First-principles data

[HISS] Ru4NiSi5(1 0 0) slab (C2/m), thickness t = 17.6 Å: workfunction = 5.07 eV